Relaxed structures from a DFT study of Mn on Ga's site in GaAl7N8 (Cm)

They can include metastable forms and reference structures, such as a clean host or a free molecule. Learned potentials proposed many of the starting structures, and made any amorphous part.

A periodic cell (Al28Ga3MnN32, charge +3, net moment 1 μB), relaxed in HSE06:
64
Lattice="-5.0094 -6.2314 -5.3961 5.0094 -6.2314 5.3961 -5.0098 -6.2314 5.3975" pbc="T T T"
Al -5.029 -7.77 -2.664
N -4.397 -9.328 -1.854
Al -2.499 -9.335 -1.812
N -4.416 -6.228 -1.79
Al -2.5 -6.228 -1.833
Al -2.499 -3.121 -1.812
N -6.889 -12.459 0
N -6.976 -9.348 0.003
Ga -5.003 -9.343 -0.009
N -1.909 -9.339 -0.006
N -1.989 -6.228 -0.002
N -1.909 -3.117 -0.006
N 0.567 -10.98 0.851
Al -7.461 -10.919 0.89
N -4.37 -10.934 0.902
Al -2.487 -10.864 0.919
Al -2.498 -7.803 0.92
N 0.589 -7.832 0.917
N -4.404 -7.745 0.936
Al -2.498 -4.652 0.92
N 0.589 -4.624 0.917
N 0.567 -1.476 0.851
N -6.919 -14.013 2.682
Al -5.003 -14.015 2.681
N -1.906 -14.016 2.703
N -6.919 -10.906 2.682
Al -5.003 -10.904 2.681
N -1.906 -10.903 2.703
Al -0.02 -10.918 2.732
Al -5.03 -7.825 2.701
N -1.914 -7.783 2.711
Al 0.001 -7.789 2.71
N -1.914 -4.673 2.711
Al 0.001 -4.667 2.71
N 0.612 -9.359 3.542
Al 2.51 -6.228 3.546
N -4.42 -15.568 3.588
Al -2.513 -15.575 3.595
N -4.414 -12.459 3.563
Al -2.495 -12.459 3.598
N -4.42 -9.35 3.588
Al -2.513 -9.344 3.595
Al -2.441 -6.228 3.613
N 0.617 -6.228 3.596
N -4.436 -6.228 3.691
Al -5.034 -15.556 5.353
Ga -4.97 -12.459 5.394
N -1.92 -12.459 5.399
Al -0.003 -12.459 5.406
Al -5.034 -9.362 5.353
N -1.967 -9.339 5.399
Ga 0.006 -9.344 5.387
Mn -4.995 -6.228 5.395
Al 0.024 -6.228 5.39
N 3.217 -6.228 5.391
Al -2.495 -14.018 6.297
Al -2.495 -10.901 6.297
N 0.605 -10.942 6.332
Al -2.452 -7.769 6.287
N 0.64 -7.753 6.298
Al 2.522 -7.824 6.315
N -1.907 -14.019 8.093
N -1.907 -10.899 8.093
Al -0.021 -10.862 8.097
